Calculated properties

HSE06+D3(BJ) gives a neutral Se-on-Te antisite in Zr3SSe4Te in P3m1 (36-atom cell) (remark: doubtful: the average over energy may be far from the value at the Fermi level itself, and can even change the other way) a N(E) within ~0.4 eV of E<sub>F</sub> of 0.068 states/eV per atom.
BLYP predicts that the (010) surface of Pb2SnS3 in Pmmn (12.4 Å film) has an electron affinity of 2.84 eV.
r2SCAN meta-GGA gives ordered Cd<sub>0.2</sub>Hg<sub>0.4</sub>Zn<sub>0.4</sub>Te (100) in No. 119 (8.9 Å film) an electron affinity of 3.98 eV.
HSE06 hybrid DFT gives VN (110) in No. 109 (5.6 Å film) an electron affinity of 2.61 eV.